Simulation summary

Q: What does HSE06 on r²SCAN geometries give for an In atom (bonded to 5 O at 2.06 to 2.23 Å) in amorphous InGaZnO4 of low density (4.75 g/cm³) (defect-free, quenched sample 2) (remark: such values missed their lab check, which had only other elements; a learned potential made the glass)?
A: The C_Q(¹¹⁵In) is -172 MHz.